| Crystal | Case | Theory | Remark | Result |
|---|---|---|---|---|
| amorphous Al2O3 with 7.2 OH per 100 Å² of surface | reaction SiCl4 → SiCl3* + Cl*, 1.11 nm² cell, gas at 10 Pa | transition-state theory on optB88-vdW//r²SCAN+rVV10 | r2SCAN+rVV10 missed its lab check on sticking probabilities; a higher saddle may lie on the way; a product has no bond to the surface, and might desorb; includes a surface proton's move; one patch of a glass that a learned potential made; other bonds change too; the product can fall back, so it assumes a further step that takes 1 s; the slab has a lower form; with estimated vibrations | base-10 logarithm of the per-site net rate in s⁻¹ at 150 °C, assuming no competing reactions -1.1; base-10 logarithm of the per-site net rate in s⁻¹ at 250 °C, assuming no competing reactions -3.5; base-10 logarithm of the per-site net rate in s⁻¹ at 350 °C, assuming no competing reactions -5.1; base-10 logarithm of the per-site net rate in s⁻¹ at 450 °C, assuming no competing reactions -6.2 |
| amorphous SiO2 with 4.1 OH per nm² | reaction O-H* + Ru(dmpd)2 → O-Ru(dmpd)* + Hdmpd (Ru(dmpd)2 = bis(2,4-dimethylpentadienyl)ruthenium) at a full inhibitor layer of bis(dimethylamino)dimethylsilane (bound by SiMe2(NMe2)2 + H* → SiC4H12N* + C2H7N; 2.1 per nm²), 1.45 nm² cell, gas at 10 Pa | transition-state theory on optB88-vdW//r²SCAN+rVV10 | not checked against measurements; from a constrained structure, not a true saddle; one patch of a glass that a learned potential made; the separated products may be too high; the slab has a lower form; with estimated vibrations | base-10 logarithm of the per-site net rate in s⁻¹ at 150 °C, assuming no competing reactions -10.7; base-10 logarithm of the per-site net rate in s⁻¹ at 250 °C, assuming no competing reactions -8.4; base-10 logarithm of the per-site net rate in s⁻¹ at 350 °C, assuming no competing reactions -7.2 |
| amorphous Si3N4 with 4.3 NH2 and 4.3 NH per nm² | reaction Ru(tmm)(CO)3 → Ru(tmm)(CO)2* + CO (Ru(tmm)(CO)3 = tricarbonyl(trimethylenemethane)ruthenium), 1.16 nm² cell, gas at 10 Pa | transition-state theory on ωB97M-V//r²SCAN+rVV10 | r2SCAN+rVV10 missed its lab check on sticking probabilities; its edge-sharing tetrahedra may be unusually reactive; one patch of a glass that a learned potential made; the slab has a lower form | base-10 logarithm of the per-site net rate in s⁻¹ at 150 °C, assuming no competing reactions -11.0; base-10 logarithm of the per-site net rate in s⁻¹ at 250 °C, assuming no competing reactions -9.0; base-10 logarithm of the per-site net rate in s⁻¹ at 350 °C, assuming no competing reactions -7.6; base-10 logarithm of the per-site net rate in s⁻¹ at 450 °C, assuming no competing reactions -6.5 |
| amorphous HfO2 with 6.7 OH per 100 Å² of surface | reaction O-H* + Ru(C6H6)(chd) → O-Ru(C6H6)(chd·H)* (Ru(C6H6)(chd) = (benzene)(1,3-cyclohexadiene)ruthenium), 1.19 nm² cell, gas at 10 Pa | transition-state theory on HSE06-D3(BJ)//r²SCAN+rVV10 | r2SCAN+rVV10 missed its lab check on sticking probabilities; a lower path may exist; one patch of a glass that a learned potential made; the product can fall back, so it assumes a further step that takes 1 s | base-10 logarithm of the per-site net rate in s⁻¹ at 150 °C, assuming no competing reactions -11.5; base-10 logarithm of the per-site net rate in s⁻¹ at 250 °C, assuming no competing reactions -9.8; base-10 logarithm of the per-site net rate in s⁻¹ at 350 °C, assuming no competing reactions -10.4; base-10 logarithm of the per-site net rate in s⁻¹ at 450 °C, assuming no competing reactions -11.0 |
| bare Ru(0001) | reaction SiMe3(OMe) → C4H11OSi* + H* (by C-H scission; SiMe3(OMe) = methoxytrimethylsilane), 1.01 nm² cell, gas at 10 Pa | transition-state theory on rev-vdW-DF2//r²SCAN+rVV10 | this method missed its lab check on sticking probabilities; assumes that the H is carried off | base-10 logarithm of the per-site net rate in s⁻¹ at 150 °C, assuming no competing reactions 3.6; base-10 logarithm of the per-site net rate in s⁻¹ at 250 °C, assuming no competing reactions 2.7; base-10 logarithm of the per-site net rate in s⁻¹ at 350 °C, assuming no competing reactions 2.1; base-10 logarithm of the per-site net rate in s⁻¹ at 450 °C, assuming no competing reactions 1.7 |
| Cu (111), bare | reaction SiMe2(nBu)(NMe2) → C8H20NSi* + H* (by C-H scission; SiMe2(nBu)(NMe2) = butyl(dimethylamino)dimethylsilane), 1.48 nm² cell, gas at 10 Pa | transition-state theory on r²SCAN+rVV10 | this method missed its lab check on sticking probabilities; a lower path may exist; assumes that the H is carried off | base-10 logarithm of the per-site net rate in s⁻¹ at 150 °C, assuming no competing reactions -0.6; base-10 logarithm of the per-site net rate in s⁻¹ at 250 °C, assuming no competing reactions -0.9; base-10 logarithm of the per-site net rate in s⁻¹ at 350 °C, assuming no competing reactions -1.2; base-10 logarithm of the per-site net rate in s⁻¹ at 450 °C, assuming no competing reactions -1.5 |
| W (110), bare | reaction Mo(CO)6 → Mo(CO)5* + CO* at a full inhibitor layer of acetylacetone (enol) (bound by Hacac → C5H7O2* + ½ H2; 2.7 per nm²), 1.48 nm² cell, gas at 10 Pa | transition-state theory on rev-vdW-DF2//r²SCAN+rVV10 | not checked against measurements; from a constrained structure, not a true saddle; other bonds change too; the inhibitors move aside, over an unknown barrier; the product can fall back, so it assumes a further step that takes 1 s; the top may be a constrained point on the way into the layer; with estimated vibrations | base-10 logarithm of the per-site net rate in s⁻¹ at 150 °C, assuming no competing reactions -25.3; base-10 logarithm of the per-site net rate in s⁻¹ at 250 °C, assuming no competing reactions -21.0; base-10 logarithm of the per-site net rate in s⁻¹ at 350 °C, assuming no competing reactions -19.7 |
| hydroxylated monoclinic ZrO2(-111), with 4.5 bridging OH per nm² | reaction O-H* + MoO2Cl2 → O-MoO2Cl* + HCl at a full inhibitor layer of (dimethylamino)trimethylsilane (bound by SiMe3(NMe2) + H* → SiC3H9* + C2H7N; 3.0 per nm²), 1.33 nm² cell, gas at 10 Pa | transition-state theory on r²SCAN+rVV10 | not checked against measurements; from a constrained structure, not a true saddle; the top may be a constrained point on the way into the layer; with estimated vibrations | base-10 logarithm of the per-site net rate in s⁻¹ at 250 °C, assuming no competing reactions -10.0; base-10 logarithm of the per-site net rate in s⁻¹ at 400 °C, assuming no competing reactions -8.1; base-10 logarithm of the per-site net rate in s⁻¹ at 550 °C, assuming no competing reactions -6.8 |